First-principles data

We ran HSE06 on Sn₃Mg₃Se₅Te (space group P3m1) and found that its CBM effective mass is 0.60 mₑ.
When PtTeBr₂ (space group P2₁/m) (keeping the PtTeCl₂ lattice) is calculated with evGW@r²SCAN, the theoretical band gap is 2.0 eV.